PBE0-D3(BJ)//ωB97X-D3(BJ) gives the reaction AlH₂(NH₂)(g) → AlH(NH₂)(g) + H(g) (remark: not checked against measurements) a bond cleavage energy at 0 K of 3.44 eV.